DFT results

Task: estimate the RPBE result for orthorhombic Ge₂InGa₃S₈ (#21) (fixed Ge₂BiGa₃S₈ cell).
Answer: DOS near EF (about ±0.4 eV) 0.231 states/eV per atom

Task: estimate the PET-OMat-S (machine-learned potential) result for Mo (Fm-3m) (remark: doubtful: the cell is unstable against strain in DFT).
Answer: stiffness matrix element C11 136.1 GPa, stiffness matrix element C12 280.6 GPa and stiffness matrix element C44 -14.19 GPa

Task: estimate the PET-OMat-S (machine-learned potential) result for HfVCN (R3m).
Answer: lowest optical phonon frequency at Γ (imaginary shown as negative) 136.8 1/cm

Q: What does DFT-PBEsol give for monoclinic Sn₄S₅Se₃ (#8) ((001) in-plane biaxial strain of -0.5%)?
A: The ΔE vs. the undeformed cell is 0.387 meV per atom and the average in-plane stress (tensile positive) is -0.462 GPa.